First-principles data

hybrid DFT (HSE06) gives F on O's site next to Mg on Hf's site in HfZrO4 (Pc) (polar orthorhombic phase, Hf and Zr in alternate (001) planes, charge 0, spin 1/2, on the O site with 1 Hf and 2 Zr at a mean 2.11 Å, about C1 symmetry, nucleus: O with 1 Mg at 2.10 Å, 1 Hf at 2.26 Å and 1 Zr at 2.27 Å, with the most spin) (remark: this charge is never the stable one) a ¹⁷O HFC principal value Aii (lowest in magnitude) of 78.3 MHz, an intermediate-magnitude principal value of the ¹⁷O hyperfine tensor of 79.8 MHz, a ¹⁷O HFC principal value Aii (greatest in magnitude) of -298 MHz and an A_iso^core(¹⁷O) of 107 MHz.
hybrid DFT (HSE06) gives the germanium-hydrogen pair (Ge_Y–H_i) in cubic yttria (Ia-3, cubic) (charge +1, spin 1/2, on the Y site with 6 O at a mean 2.28 Å, about C1 symmetry, nucleus: O with 1 H at 0.98 Å and 3 Y at 2.25 to 2.38 Å, 3.07 Å from the atom with the most spin) (remark: this charge is never the stable one) a ¹⁷O HFC principal value Aii (lowest in magnitude) of -23.7 MHz, an intermediate-magnitude principal value of the ¹⁷O hyperfine tensor of -23.9 MHz, a ¹⁷O HFC principal value Aii (greatest in magnitude) of -56.4 MHz and an A_iso^core(¹⁷O) of 8.40 MHz.
hybrid DFT (HSE06) predicts that the aluminum-yttrium pair (Al_Zr–Y_Zr) in monoclinic zirconium dioxide (P2_1/c, monoclinic) (charge -1, spin 1/2, about C1 symmetry, nucleus: O with 1 Al at 1.89 Å, 1 Zr at 2.17 Å and 1 Y at 2.57 Å, with the most spin) (remark: this charge is never the stable one) has a ¹⁷O HFC principal value Aii (lowest in magnitude) of 31.7 MHz, an intermediate-magnitude principal value of the ¹⁷O hyperfine tensor of 32.5 MHz, a ¹⁷O HFC principal value Aii (greatest in magnitude) of -235 MHz and an A_iso^core(¹⁷O) of 76.5 MHz.
hybrid DFT (HSE06) gives osmium substituting for indium in bixbyite indium(III) oxide (charge +1, spin 1, on the In site with 6 O at a mean 2.18 Å, about Ci symmetry, nucleus: O with 1 Os at 1.99 Å and 3 In at 2.22 to 2.29 Å, 1.99 Å from the atom with the most spin, mean of 2 alike) a ¹⁷O HFC principal value Aii (lowest in magnitude) of -5.12 MHz, an intermediate-magnitude principal value of the ¹⁷O hyperfine tensor of 6.41 MHz, a ¹⁷O HFC principal value Aii (greatest in magnitude) of -7.43 MHz and an A_iso^core(¹⁷O) of 4.71 MHz.
hybrid DFT (HSE06) gives the lithium-nitrogen pair (Li_Mg–N_O) in MgO (magnesium oxide) (charge -1, spin 1/2, about C4v symmetry, nucleus: O with 1 Li at 2.04 Å and 5 Mg at 2.04 to 2.08 Å, 4.27 Å from the atom with the most spin) a ¹⁷O HFC principal value Aii (lowest in magnitude) of -0.15 MHz, an intermediate-magnitude principal value of the ¹⁷O hyperfine tensor of -0.15 MHz, a ¹⁷O HFC principal value Aii (greatest in magnitude) of -1.03 MHz and an A_iso^core(¹⁷O) of 0.12 MHz.
hybrid DFT (HSE06) predicts that the strontium-tantalum pair (Sr_Hf–Ta_Hf) in baddeleyite-type hafnia (charge 0, spin 1/2, about C1 symmetry, nucleus: O with 1 O at 2.08 Å and 4 Hf at 2.19 to 2.46 Å, 2.08 Å from the atom with the most spin) has a ¹⁷O HFC principal value Aii (lowest in magnitude) of -11.7 MHz, an intermediate-magnitude principal value of the ¹⁷O hyperfine tensor of -12.8 MHz, a ¹⁷O HFC principal value Aii (greatest in magnitude) of -219 MHz and an A_iso^core(¹⁷O) of 59.1 MHz.
hybrid DFT (HSE06) gives the sulfur-vacancy pair (S_O–V_O) in α-quartz silica (charge -1, spin 1/2, about C1 symmetry, nucleus: O with 2 Si at 1.58 to 1.68 Å, 3.8 Å from the atom with the most spin) (remark: a lower, rearranged state exists) a ¹⁷O HFC principal value Aii (lowest in magnitude) of -91.8 MHz, an intermediate-magnitude principal value of the ¹⁷O hyperfine tensor of -93.3 MHz, a ¹⁷O HFC principal value Aii (greatest in magnitude) of -115 MHz and an A_iso^core(¹⁷O) of 4.14 MHz.
hybrid DFT (HSE06) gives zinc substituting for hafnium in zircon-type hafnium silicate (charge -1, spin 1/2, about Cs symmetry, nucleus: O with 1 Si at 1.61 Å and 2 Hf at 2.12 to 2.25 Å, 2.67 Å from the atom with the most spin, mean of 2 alike) (remark: this charge is never the stable one) a ¹⁷O HFC principal value Aii (lowest in magnitude) of 3.48 MHz, an intermediate-magnitude principal value of the ¹⁷O hyperfine tensor of 3.73 MHz, a ¹⁷O HFC principal value Aii (greatest in magnitude) of -8.81 MHz and an A_iso^core(¹⁷O) of 3.25 MHz.
hybrid DFT (HSE06) gives the oxygen-hydrogen pair (O_N–H_i) in h-boron nitride (at the measured lattice, charge +1, spin 1/2, about Cs symmetry, nucleus: O with 3 B at 1.47 to 1.55 Å, part of the defect, 2.21 Å from the atom with the most spin) a ¹⁷O HFC principal value Aii (lowest in magnitude) of -23.4 MHz, an intermediate-magnitude principal value of the ¹⁷O hyperfine tensor of -23.7 MHz, a ¹⁷O HFC principal value Aii (greatest in magnitude) of -44.2 MHz and an A_iso^core(¹⁷O) of 5.09 MHz.
hybrid DFT (HSE06) predicts that the carbon-zirconium pair (C_Al–Zr_Al) in corundum (aluminum oxide) (charge -1, spin 1/2, about C1 symmetry, nucleus: O with 1 C at 1.28 Å and 3 Al at 1.90 to 2.23 Å, 1.28 Å from the atom with the most spin) (remark: this charge is never the stable one) has a ¹⁷O HFC principal value Aii (lowest in magnitude) of 3.05 MHz, an intermediate-magnitude principal value of the ¹⁷O hyperfine tensor of 9.24 MHz, a ¹⁷O HFC principal value Aii (greatest in magnitude) of -40.8 MHz and an A_iso^core(¹⁷O) of 9.82 MHz.
hybrid DFT (HSE06) predicts that Tc on Ti's site in rutile TiO2 (P42/mnm) (charge +1, spin 1, about C2 symmetry, nucleus: O with 2 Ti at 1.95 to 1.96 Å and 1 Tc at 1.99 Å, 1.99 Å from the atom with the most spin, mean of 2 alike) has a ¹⁷O HFC principal value Aii (lowest in magnitude) of -3.03 MHz, an intermediate-magnitude principal value of the ¹⁷O hyperfine tensor of 6.21 MHz, a ¹⁷O HFC principal value Aii (greatest in magnitude) of -7.29 MHz and an A_iso^core(¹⁷O) of 4.81 MHz.
hybrid DFT (HSE06) predicts that strontium substituting for gallium in monoclinic gallium(III) oxide (charge +1, spin 1, on the Ga site with 6 O at a mean 2.00 Å, about Cs symmetry, nucleus: O with 3 Ga at 1.87 to 2.08 Å, 2.36 Å from the atom with the most spin, mean of 2 alike) (remark: a lower, rearranged state exists) has a ¹⁷O HFC principal value Aii (lowest in magnitude) of -7.81 MHz, an intermediate-magnitude principal value of the ¹⁷O hyperfine tensor of -8.11 MHz, a ¹⁷O HFC principal value Aii (greatest in magnitude) of -89.7 MHz and an A_iso^core(¹⁷O) of 23.3 MHz.